Calculated properties

## baddeleyite-type hafnium dioxide, nearest-neighbor Cu$_\text{i}$–Y$_\text{Hf}$ pair, charge -1, spin 1/2, about C1 symmetry, nucleus: Hf with 7 O at 2.02 to 2.32 Å and 1 Cu at 2.57 Å, 2.57 Å from the atom with the most spin
HSE06 hybrid DFT results
remark: this charge is never the stable one
Voronoi spin population of the atom: 0.148 electrons
local s-channel spin population (PAW-sphere projection): 0.002 electrons
PAW-sphere p spin population of the atom: 0.004 electrons
d-projected spin magnetization within the atom's PAW sphere: 0.131 electrons